reaction MoH2Cp2* → MoH2(cyclo[CCHCHCHCH])(Cp)* + H* on Si-terminated tetragonal MoSi2(112) precovered with 4.8 I per nm², in-plane cell area 1.65 nm²
functional: harmonic transition-state theory on RPBE//rev-vdW-DF2
remark: the surface itself rearranges; the layer rearranges into a higher form than its reference, and a lower one may exist; may be too fast, as any rise to the separated fragments isn't counted; the reactant is unbound in this method, so this means little
log10 of the forward rate constant in s⁻¹ (200 °C): 0.5
log10 of the forward rate constant in s⁻¹ (300 °C): 2.5
log10 of the forward rate constant in s⁻¹ (400 °C): 4.0

Mg at the coincidence interface of Ru(0001) with bcc Ta(110), one solute atom per 0.76 nm², matched at 6:5 surface cells, rotated by 19.5°, Ta strained by 0.2% and -1.8%
functional: r²SCAN
remark: this method missed its lab check; an idealized interface, with no sites tried inside the Ta; the conductor would break within itself first
Rice-Wang change in the work of separation per solute atom (negative if embrittling) (solute on the Ta fracture surface): -0.84 eV
change in the work of separation per area (solute on the Ta fracture surface): -0.18 J/m²